At the PBE level, a free-standing 2D crystal of hafnium nitride bromide shows an average nearest-neighbor distance ⟨d_NN⟩ of 2.347 Å, a height difference Δz between the highest and lowest atoms of 5.909 Å, a unit-cell parameter a of 3.584 Å, a unit cell dimension b of 4.150 Å and an average of the 4 shortest interatomic distances from the Hf site of 2.145 Å.
According to PBE, tetragonal ordered Nb0.5Ta0.5C in P4/mmm (at the lattice parameters of VTaC2) has an average nearest-neighbor distance ⟨d_NN⟩ of 2.167 Å and an average of the 6 shortest interatomic distances from the Nb site of 2.173 Å.
According to PBEsol, tetragonal MnFePd3Ni3 in P-4m2 (under biaxial strain of -2.4% in the (100) plane, other dimensions fixed) has an average nearest-neighbor distance ⟨d_NN⟩ of 2.496 Å, a min. Mn–1NN distance of 2.570 Å and a longest Mn bond length in the first coordination shell of 2.668 Å.
At the PBE level, TaNbO5 in C2/m (+2% uniaxial strain along [010], other dimensions held) shows an average nearest-neighbor distance ⟨d_NN⟩ of 1.954 Å, a min. Nb–1NN distance of 1.913 Å and a longest Nb bond length in the first coordination shell of 2.237 Å.
At the r²SCAN level, TaNbAsP in Imm2 (-3.6% biaxial strain in the (010) plane, other dimensions held) shows an average nearest-neighbor distance ⟨d_NN⟩ of 2.495 Å, a min. Ta–1NN distance of 2.462 Å and a longest Ta bond length in the first coordination shell of 2.546 Å.
According to PBE, rhombohedral ordered Sn0.5Ge0.5S in R-3m (at the lattice parameters of SnGeSe2) has an average nearest-neighbor distance ⟨d_NN⟩ of 2.896 Å and an average of the 6 shortest interatomic distances from the S site of 2.929 Å.
At the PBE level, monoclinic Ta2NbMoC4 in Cm (under biaxial strain of +2.4% in the (001) plane, other dimensions fixed) shows an average nearest-neighbor distance ⟨d_NN⟩ of 2.215 Å, a min. C–1NN distance of 2.197 Å and a longest C bond length in the first coordination shell of 2.344 Å.
At the PBEsol level, a free-standing 2D crystal of chromium ditelluride (in-plane uniaxial ε = +2%, ⊥ shortest lattice translation) shows an average nearest-neighbor distance ⟨d_NN⟩ of 2.668 Å, a height difference Δz between the highest and lowest atoms of 3.292 Å, a min. Cr–1NN distance of 2.668 Å, a longest Cr bond length in the first coordination shell of 2.684 Å and a resulting in-plane strain in the transverse direction of -1.071 %.
At the LDA level, orthorhombic ordered Hg0.5Cd0.5Se0.25S0.25Te0.5 in Pmm2 (at the lattice parameters of Hg2Zn2SeSTe2) shows an average nearest-neighbor distance ⟨d_NN⟩ of 2.529 Å and an average of the 4 shortest interatomic distances from the Cd site of 2.575 Å.
At the PBEsol level, tetragonal ZrTaC2 in P4/mmm (sheared by +2.25% between the [001] and [110] axes) shows an average nearest-neighbor distance ⟨d_NN⟩ of 2.265 Å, a min. C–1NN distance of 2.265 Å and a longest C bond length in the first coordination shell of 2.278 Å.
At the PBEsol level, orthorhombic Pb3CdSeTe3 in Amm2 (sheared by +3.6% between the [010] and [100] axes) shows an average nearest-neighbor distance ⟨d_NN⟩ of 2.915 Å, a min. Te–1NN distance of 2.881 Å and a longest Te bond length in the first coordination shell of 3.393 Å.
According to PBEsol, monoclinic ordered Ga1.5Al0.5O3 in Cm (+2% axial strain along [001] at fixed cross-section) has an average nearest-neighbor distance ⟨d_NN⟩ of 1.868 Å, a min. Ga–1NN distance of 1.842 Å and a longest Ga bond length in the first coordination shell of 2.083 Å.
According to PBE, orthorhombic VNbO4 in Cmmm (+3% axial strain along [010] at fixed cross-section) has an average nearest-neighbor distance ⟨d_NN⟩ of 2.003 Å, a min. V–1NN distance of 1.987 Å and a longest V bond length in the first coordination shell of 2.108 Å.
According to PBE, orthorhombic GaAl2NP2 in Imm2 (at the lattice parameters of GaAl2NAs2) has an average nearest-neighbor distance ⟨d_NN⟩ of 2.138 Å and an average of the 4 shortest interatomic distances from the P site of 2.427 Å.
At the PBEsol level, Nb2SeS in P-6m2 (on the lattice of V2SeS) shows an average nearest-neighbor distance ⟨d_NN⟩ of 2.395 Å and an average of the 6 shortest interatomic distances from the Nb site of 2.422 Å.
According to PBEsol, rhombohedral ordered In0.2Ga0.8Sb in R3m (-1.5% axial strain along [0001] at fixed cross-section) has an average nearest-neighbor distance ⟨d_NN⟩ of 2.641 Å, a min. Ga–1NN distance of 2.620 Å and a longest Ga bond length in the first coordination shell of 2.660 Å.
According to PBEsol, tetragonal HfCo2Si in P4/mmm (+1% axial strain along [110] at fixed cross-section) has an average nearest-neighbor distance ⟨d_NN⟩ of 2.459 Å, a min. Hf–1NN distance of 2.744 Å and a longest Hf bond length in the first coordination shell of 2.790 Å.
According to r²SCAN, tetragonal Pb2ZrTaO6 in P4/mmm (under biaxial strain of -2.25% in the (001) plane, other dimensions fixed) has an average nearest-neighbor distance ⟨d_NN⟩ of 2.166 Å, a min. O–1NN distance of 1.961 Å and a longest O bond length in the first coordination shell of 2.062 Å.
According to PBEsol, rhombohedral CdB2HfO6 in R-3 (under biaxial strain of +2.4% in the (0001) plane, other dimensions fixed) has an average nearest-neighbor distance ⟨d_NN⟩ of 1.563 Å, a min. Cd–1NN distance of 2.392 Å and a longest Cd bond length in the first coordination shell of 2.392 Å.
According to r²SCAN, hexagonal Zn3TlPAs2 in P-6m2 (under biaxial strain of +1% in the (0001) plane, other dimensions fixed) has an average nearest-neighbor distance ⟨d_NN⟩ of 2.521 Å, a min. P–1NN distance of 2.305 Å and a longest P bond length in the first coordination shell of 2.421 Å.
At the LDA level, tetragonal CuZnO2 in P-4m2 (under biaxial strain of +3% in the (001) plane, other dimensions fixed) shows an average nearest-neighbor distance ⟨d_NN⟩ of 1.961 Å, a min. O–1NN distance of 1.935 Å and a longest O bond length in the first coordination shell of 1.991 Å.
At the PBEsol level, GeSi3O8 in P-4 (+2.4% biaxial strain in the (001) plane, other dimensions held) shows an average nearest-neighbor distance ⟨d_NN⟩ of 1.636 Å, a min. O–1NN distance of 1.627 Å and a longest O bond length in the first coordination shell of 1.735 Å.
At the PBE+D3(BJ) level, trigonal ordered GaSe0.5S0.5 in P3m1 (+3% axial strain along [1-100] at fixed cross-section) shows an average nearest-neighbor distance ⟨d_NN⟩ of 2.427 Å, a min. Se–1NN distance of 2.470 Å and a longest Se bond length in the first coordination shell of 2.485 Å.
According to PBEsol, a free-standing 2D crystal of ScSbSeTe2 (-2.4% equibiaxial in-plane strain) has an average nearest-neighbor distance ⟨d_NN⟩ of 2.847 Å, a height difference Δz between the highest and lowest atoms of 6.993 Å, a min. Se–1NN distance of 2.819 Å and a longest Se bond length in the first coordination shell of 2.997 Å.
At the PBE level, Co2Si-type dinickel germanide (under biaxial strain of +1% in the (100) plane, other dimensions fixed) shows an average nearest-neighbor distance ⟨d_NN⟩ of 2.411 Å, a min. Ni–1NN distance of 2.396 Å and a longest Ni bond length in the first coordination shell of 2.823 Å.
According to r²SCAN, anatase titania (under biaxial strain of +1.6% in the (100) plane, other dimensions fixed) has an average nearest-neighbor distance ⟨d_NN⟩ of 1.953 Å, a min. O–1NN distance of 1.945 Å and a longest O bond length in the first coordination shell of 2.021 Å.
At the PBE level, monoclinic In3PAsSb in Cm (under biaxial strain of -3.6% in the (001) plane, other dimensions fixed) shows an average nearest-neighbor distance ⟨d_NN⟩ of 2.597 Å, a min. P–1NN distance of 2.527 Å and a longest P bond length in the first coordination shell of 2.569 Å.
At the PBEsol level, MnFe3 in P2/m (+1.12% shear strain between [001] and [010]) shows an average nearest-neighbor distance ⟨d_NN⟩ of 2.389 Å, a min. Mn–1NN distance of 2.389 Å and a longest Mn bond length in the first coordination shell of 2.422 Å.
According to r²SCAN, tetragonal SnWO5 in I4mm (at the lattice parameters of VWO5) has an average nearest-neighbor distance ⟨d_NN⟩ of 1.802 Å and an average of the 5 shortest interatomic distances from the Sn site of 1.894 Å.
According to PBEsol, monoclinic ScVAlAs in Pm (sheared by +1.12% between the [100] and [010] axes) has an average nearest-neighbor distance ⟨d_NN⟩ of 2.557 Å, a min. V–1NN distance of 2.620 Å and a longest V bond length in the first coordination shell of 2.907 Å.
At the r²SCAN level, cubic palladium disulfide in Pa-3 (at the lattice parameters of PdSe2) shows an average nearest-neighbor distance ⟨d_NN⟩ of 2.251 Å and an average of the 4 shortest interatomic distances from the S site of 2.508 Å.
At the PBE level, trigonal AuGaSe2 in P3m1 shows an average nearest-neighbor distance ⟨d_NN⟩ of 2.513 Å, a unit-cell parameter a of 4.258 Å, a cell parameter along the c axis of 6.797 Å and an average of the 4 shortest interatomic distances from the Se site of 2.598 Å.